Calculated properties

Tetrakis(ethylmethylamido)hafnium adsorbed on amorphous HfO<sub>2</sub> film surface with an areal OH density of 6.7/nm² (1.19 nm² periodic slab model) was studied in transition-state theory on optB88-vdW//r2SCAN+rVV10 (remark: not checked against measurements; crowded by its periodic images; includes a rearrangement of the surface; one patch of a glass that a learned potential made), where its Arrhenius E<sub>des</sub> for intact molecular desorption at 250 °C equals 2.12 eV, its log10 k<sub>des</sub> (k<sub>des</sub> in s⁻¹) for desorption of the intact molecule at 150 °C equals -2.0, its log10 k<sub>des</sub> (k<sub>des</sub> in s⁻¹) for desorption of the intact molecule at 250 °C equals 2.9, its log10 k<sub>des</sub> (k<sub>des</sub> in s⁻¹) for desorption of the intact molecule at 350 °C equals 6.1 and its log10 k<sub>des</sub> (k<sub>des</sub> in s⁻¹) for desorption of the intact molecule at 450 °C equals 8.5.
The reaction Mo(C6H6)(C6H6·H)* + H2 → MoH(C6H6)* + C6H6·H2 on methylated amorphous SiO2 (a model of SiOCH), with 2.8 Si-CH3 and 1.4 OH per nm², carrying the product of O-H* + Mo(C6H6)2 → O-Mo(C6H6)(C6H6·H)* (A = 1.45 nm², P = 10 Pa) was studied in transition-state theory on optB88-vdW//r2SCAN+rVV10 (remark: not checked against measurements; a lower path may exist; one patch of a glass that a learned potential made; the slab may have a lower form; with estimated vibrations), where its lg(r<sub>net</sub> / s⁻¹) per site, competing pathways excluded, T = 150 °C equals -8.4, its lg(r<sub>net</sub> / s⁻¹) per site, competing pathways excluded, T = 250 °C equals -6.3, its lg(r<sub>net</sub> / s⁻¹) per site, competing pathways excluded, T = 350 °C equals -4.9 and its lg(r<sub>net</sub> / s⁻¹) per site, competing pathways excluded, T = 450 °C equals -3.9.
Tetrakis(dimethylamido)zirconium adsorbed on disordered RuO<sub>2</sub> on Ru(0001) with an OH density of 3.8 nm⁻² (ruthenium native-oxide model) (1.57 nm² periodic slab model) was studied in optB88-vdW//r2SCAN+rVV10 (remark: not checked against measurements; includes a change of the surface's moments; includes a rearrangement of the surface; its electronic state is in doubt; one patch of a glass that a learned potential made), where its molecular E<sub>ads</sub>, negative for exothermic adsorption equals -3.48 eV.
Within rev-vdW-DF2//r2SCAN+rVV10, bis(cyclopentadienyl)nickel adsorbed on a full inhibitor layer of butanethiol (bound by BuSH → C4H9S* + ½ H2; 5.6 per nm²), less one molecule per cell, on clean (100)-oriented TiN surface (1.78 nm² periodic slab model) (remark: not checked against measurements; the reference layer relaxed to a lower form) is found to have a molecular E<sub>ads</sub>, negative for exothermic adsorption of -0.41 eV.